Calculated properties

Zr4ZnSb (P4/mcc), (101) surface plane, film thickness 8.6 Å; DFT-PBEsol; mean density of states in a window of roughly ±0.2 eV centred on E_F 1.088 states/eV per atom
ordered Fe3Ga2Si2.5Ge1.5 (Amm2); SevenNet-0 (machine-learned potential); S-wave velocity of the polycrystalline material 2.251 km/s; θ_D from elastic constants 320.6 K
chalcopyrite CdSiAs2 (I-42d), Ge substituting for As, 1 in 16; DD-RSH-CAM; calculated max. energy gap near E_F 0.727 eV; calculated E_gap (HOMO-LUMO) 0.394 eV; total spin moment per cell 1 Bohr magnetons; largest on-site spin moment 0.212 Bohr magnetons; vs measured: undoped CdSiAs2 (chalcopyrite, I-42d): band gap 1.6 eV (298 K)
Ag2Cr3TaS8 (R-3m), neutral S vacancy (next to 1 Ag and 3 Cr), 28-atom cell; PBEsol+DMFT; largest screened d-shell local moment in the paramagnetic phase 3.288 Bohr magnetons; max. d-shell μ_inst 3.493 Bohr magnetons
ZrS2Br2 (P-1), sheet, 4 layers; rev-vdW-DF2 (remark: doubtful: the cell may not be fully relaxed); hole effective mass (harmonic mean over directions) 2.340 mₑ
Ta4Re2MoIr (Pmmm); DFT-PBEsol; cell volume per atom 16.0 Å³ per atom
Sc3HfC2Sb2 (P3m1); DFT (r2SCAN); calculated energy band gap 0.00 eV
CsLaTe2 (R3m), (11-20) surface plane, film thickness 7.0 Å; hybrid DFT (HSE06); EA 2.39 eV
PdNiCu (I4mm), neutral Cu monovacancy, simulation box of 27 atoms; hybrid DFT (HSE06) (remark: doubtful); total spin moment per cell 8.993 Bohr magnetons
Zr3GeO (Cmcm), (100) surface plane, film thickness 5.3 Å; r²SCAN+D3(BJ); surface energy γ 2.17 J/m²
Ca2Sb2O7 (Fd-3m), neutral Ca-on-Sb antisite, 44-atom cell, from the pure elements; DFT (LDA) (remark: doubtful: it includes the strain energy of another functional's geometry); defect formation energy 0.82 eV
BiSF (P6_3mc); hybrid DFT (HSE06); calculated minimum direct energy gap 2.683 eV
Ba2PdSn6 (P-3m1), (10-10) surface plane, film thickness 5.9 Å; DFT-PBEsol; workfunction 3.18 eV
VMo4 (C2/m), (010) surface, 4.4 Å film; r²SCAN+SOC; calculated energy band gap 0.00 eV
Li5Cu (Amm2); hybrid DFT (HSE06); cell volume per atom 17.2 Å³ per atom
MgZrGa2 (P4/mmm); r²SCAN+SOC; mean density of states in a window of roughly ±0.4 eV centred on E_F 0.296 states/eV per atom